Calculated properties

| Formula | Space group | System | Functional | Remark | Result |
|---|---|---|---|---|---|
| CaNb6Sn6 | P6/mmm | Ga substituting for Sn (site 1 of 3), 1 in 12 | PET-OMat-S (machine-learned potential) | - | substitution energy 0.20 eV |
| La2RhGa | P21/m | - | SG4 | doubtful: it includes the strain energy of another functional's geometry | energy of formation -0.61 eV/atom |
| Si3C2Ge | C222 | neutral C vacancy (site 2 of 3), 24-atom cell, from the pure elements | PET-MAD-S 1.6 (machine-learned potential) | - | defect formation energy 0.86 eV |
| Cs2CaClI3 | Immm | - | DFT-PBEsol | - | elastic Debye temperature 115.3 K |